DFT results

rev-vdW-DF2 predicts that CH₃CH₂I* dissociation to CH₂CH₂I* + H* on Cl/Mo(110) with 8.9 Cl atoms/nm² (surface cell area 1.12 nm²) (remark: this method missed its lab check on clean surfaces' barriers; the layer rearranges into a higher form than its reference, and a lower one may exist; the barrier may be too high, as the path starts above the reactants' lowest state) has a reverse activation energy relative to the separately adsorbed products of 0.52 eV.

rev-vdW-DF2 gives the reaction W(cyclo[CCHCHCHCHCH])* → W* + cyclo[CCHCHCHCHCH]* on Si-terminated tetragonal WSi2(112) precovered with 14.5 Si per nm² (surface cell area 1.24 nm²) (remark: this method missed its lab check on clean surfaces' barriers; an adsorbed state may be short-lived; the surface itself rearranges; the layer rearranges into a lower form than its reference; the search may have missed a lower arrangement of the layer) a reverse activation energy relative to the separately adsorbed products of 0.98 eV.